{"compound": "Zr2AgSi", "space_group": "P4/mmm", "system": "on the lattice of Zr2AgAl", "method": "WC", "theoretical electronic band gap [eV]": 0.00}